transition-state theory on rev-vdW-DF2//r²SCAN+rVV10 run on clean TiN (100) facet, reaction Co(CO)3(NO) → O* + C3CoNO3* at a full inhibitor layer of aniline (bound by aniline → C6H6N* + ½ H2; 4.5 per nm²), 1.78 nm² cell, gas at 10 Pa (remark: not checked against measurements; with estimated vibrations) finished: activation energy for reaction out of the adsorbed state from the Arrhenius equation at 250 °C = 2.41 eV, log k (base 10, k in s⁻¹) for the surface reaction from the adsorbed state at 250 °C = -12.6, log10 of the back-reaction rate constant in s⁻¹ at 250 °C = -2.2, log10 of the reaction probability at 250 °C = -28.1
transition-state theory on ωB97M-V//r²SCAN+rVV10 run on α-cristobalite SiO2(101) with 4.9 OCH3 per nm², reaction OMe* + HfCl4 → Cl* + HfCl3(OMe), 1.63 nm² cell, gas at 10 Pa (remark: r2SCAN+rVV10 missed its lab check on sticking probabilities) finished: activation energy for reaction out of the adsorbed state from the Arrhenius equation at 250 °C = 1.40 eV, log k (base 10, k in s⁻¹) for the surface reaction from the adsorbed state at 250 °C = -2.2, log10 of the back-reaction rate constant in s⁻¹ at 250 °C = 9.2, log10 of the reaction probability at 250 °C = -8.5
transition-state theory on r²SCAN+rVV10 run on bare Ru(0001) slab, reaction Rh(acac)3 → C15H20O6Rh* + H* (by C-H scission; Rh(acac)3 = tris(acetylacetonato)rhodium) at a full inhibitor layer of (dimethylamino)trimethylsilane (bound by SiMe3(NMe2) → SiC5H14N* + ½ H2; 1.9 per nm²), less one molecule per cell,, 1.57 nm² cell, gas at 10 Pa (remark: not checked against measurements; a higher saddle may lie on the way; an unconfirmed saddle; with estimated vibrations) finished: activation energy for reaction out of the adsorbed state from the Arrhenius equation at 250 °C = 0.23 eV, log10 A (s⁻¹), reaction from the adsorbed state, 250 °C = 13.1, log k (base 10, k in s⁻¹) for the surface reaction from the adsorbed state at 250 °C = 10.9, log10 of the back-reaction rate constant in s⁻¹ at 250 °C = 6.4, log10 of the reaction probability at 250 °C = 0.0
transition-state theory on rev-vdW-DF2//r²SCAN+rVV10 run on bare W(110) slab, reaction [C3H2N2]H* + Hf(NMe2)4 → [C3H2N2]Hf(NMe2)3* + HNMe2 (Hf(NMe2)4 = tetrakis(dimethylamido)hafnium) at a full inhibitor layer of imidazole (bound by imidazole → C3H3N2* + ½ H2; 6.1 per nm²), 1.48 nm² cell, gas at 10 Pa (remark: not checked against measurements; with estimated vibrations) finished: activation energy for reaction out of the adsorbed state from the Arrhenius equation at 250 °C = 1.32 eV, log k (base 10, k in s⁻¹) for the surface reaction from the adsorbed state at 250 °C = -4.2, log10 of the back-reaction rate constant in s⁻¹ at 250 °C = 12.6, log10 of the reaction probability at 250 °C = -18.8
transition-state theory on rev-vdW-DF2//r²SCAN+rVV10 run on bare Co(0001) slab, reaction MoCl5 → MoCl4* + Cl* at a full inhibitor layer of butanal (bound by butanal → C4H7O* + ½ H2; 6.1 per nm²), 1.47 nm² cell, gas at 10 Pa (remark: not checked against measurements; an unconfirmed saddle; the adsorbed precursor is ionized, so this holds only at about one per cell; the inhibitors move aside, over an unknown barrier; with estimated vibrations) finished: activation energy for reaction out of the adsorbed state from the Arrhenius equation at 400 °C = 2.37 eV, log k (base 10, k in s⁻¹) for the surface reaction from the adsorbed state at 400 °C = -5.7, log10 of the site-normalised forward rate (s⁻¹) at 400 °C, reverse step neglected = -13.0
transition-state theory on optB88-vdW//r²SCAN+rVV10 run on distorted bare cubic TaN(100) surface, reaction Hf(OiPr)4 → C12H27HfO4* + H* (by C-H scission, on the surface's metal atoms; Hf(OiPr)4 = tetraisopropoxohafnium), 1.54 nm² cell, gas at 10 Pa (remark: r2SCAN+rVV10 missed its lab check on sticking probabilities; a structure isn't fully relaxed; its electronic state is in doubt; the ideal slab's distortion is peculiar to this cell) finished: activation energy for reaction out of the adsorbed state from the Arrhenius equation at 250 °C = 1.07 eV, log k (base 10, k in s⁻¹) for the surface reaction from the adsorbed state at 250 °C = 2.2, log10 of the back-reaction rate constant in s⁻¹ at 250 °C = -3.4, log10 of the reaction probability at 250 °C = 0.0
transition-state theory on optB88-vdW//r²SCAN+rVV10 run on bare Cu(111) slab, reaction [C5H4N]* + Ru(PhEt)(Et-chd) → [C5H4N]Ru(PhEt)* + Et-chd (Ru(PhEt)(Et-chd) = (1-ethyl-1,4-cyclohexadiene)(ethylbenzene)ruthenium) at a full inhibitor layer of pyridine (bound by pyridine → C5H4N* + ½ H2; 4.7 per nm²), less one molecule per cell,, 1.48 nm² cell, gas at 10 Pa (remark: not checked against measurements; from a constrained structure, not a true saddle; with estimated vibrations) finished: activation energy for reaction out of the adsorbed state from the Arrhenius equation at 250 °C = 2.74 eV, log k (base 10, k in s⁻¹) for the surface reaction from the adsorbed state at 250 °C = -10.5, log10 of the reaction probability at 250 °C = -19.6
transition-state theory on optB88-vdW//r²SCAN+rVV10 run on a-Si3N4 with 4.3 NH2/nm² and 4.3 NH/nm², reaction C4H7O2* + H2O → nPrCOOH + OH* at a full inhibitor layer of butanoic acid (bound by nPrCOOH + NH2* → C4H7O2* + NH3; 4.3 per nm²), 1.16 nm² cell, gas at 10 Pa (remark: r2SCAN+rVV10 missed its lab check on layers' densities and losses; a higher saddle may lie on the way; a lower path may exist; an unconfirmed saddle; its edge-sharing tetrahedra may be unusually reactive; one patch of a glass that a learned potential made; the slab has a lower form; with estimated vibrations) finished: activation energy for reaction out of the adsorbed state from the Arrhenius equation at 250 °C = 0.95 eV, log k (base 10, k in s⁻¹) for the surface reaction from the adsorbed state at 250 °C = 5.5, log10 of the back-reaction rate constant in s⁻¹ at 250 °C = 7.2, log10 of the reaction probability at 250 °C = -5.4
transition-state theory on rev-vdW-DF2//r²SCAN+rVV10 run on model native oxide of Mo: a-MoO3, 4.1 OH nm⁻², reaction Mo(PhEt)2 → Mo(PhEt)* + PhEt (Mo(PhEt)2 = bis(ethylbenzene)molybdenum), 1.46 nm² cell, gas at 10 Pa (remark: this method missed its lab check on sticking probabilities; a lower path may exist; an upper limit; from a constrained structure, not a true saddle; one patch of a glass that a learned potential made; with estimated vibrations) finished: activation energy for reaction out of the adsorbed state from the Arrhenius equation at 250 °C = 0.89 eV, log k (base 10, k in s⁻¹) for the surface reaction from the adsorbed state at 250 °C = 4.1, log10 of the reaction probability at 250 °C = 0.0
transition-state theory on HSE06-D3(BJ)//r²SCAN+rVV10 run on a-HfO2 (6.7 OH/nm²), reaction C8H18O3P* + H2O → OctPO3H2 + OH* at a full inhibitor layer of octylphosphonic acid (bound by OctPO3H2 + OH* → PC8H17O3* + H* + H2O; 5.0 per nm²), 1.19 nm² cell, gas at 10 Pa (remark: r2SCAN+rVV10 missed its lab check on layers' densities and losses; a higher saddle may lie on the way; an unconfirmed saddle; one patch of a glass that a learned potential made; other bonds change too; the top comes before the co-reactant splits; with estimated vibrations) finished: activation energy for reaction out of the adsorbed state from the Arrhenius equation at 250 °C = 0.76 eV, log k (base 10, k in s⁻¹) for the surface reaction from the adsorbed state at 250 °C = 7.7, log10 of the reaction probability at 250 °C = -11.9
transition-state theory on optB88-vdW//r²SCAN+rVV10 run on wz-CoO(0001) with 5.7 bridging OH nm⁻², as a model of the native oxide on cobalt, reaction [C2H5O]* + Ru(tmm)(CO)3 → [C2H5O]Ru(tmm)(CO)2* + CO (Ru(tmm)(CO)3 = tricarbonyl(trimethylenemethane)ruthenium) at a full inhibitor layer of ethanol (bound by EtOH + OH* → C2H5O* + H2O; 5.7 per nm²), 1.40 nm² cell, gas at 10 Pa (remark: not checked against measurements; from a constrained structure, not a true saddle; this method nearly closes the oxide's gap; with estimated vibrations) finished: activation energy for reaction out of the adsorbed state from the Arrhenius equation at 250 °C = 4.47 eV, log k (base 10, k in s⁻¹) for the surface reaction from the adsorbed state at 250 °C = -30.0, log10 of the reaction probability at 250 °C = -43.9
transition-state theory on rev-vdW-DF2//r²SCAN+rVV10 run on Cl-terminated Si(100)-(2×1), one Cl per surface dimer atom, reaction Mo(PhEt)2 → Mo(PhEt)* + PhEt (Mo(PhEt)2 = bis(ethylbenzene)molybdenum), 1.18 nm² cell, gas at 10 Pa (remark: this method missed its lab check on sticking probabilities; a lower path may exist; an electron probably moves on adsorption; from a constrained structure, not a true saddle; its electronic state is in doubt; with estimated vibrations) finished: activation energy for reaction out of the adsorbed state from the Arrhenius equation at 250 °C = 2.25 eV, log k (base 10, k in s⁻¹) for the surface reaction from the adsorbed state at 250 °C = -10.6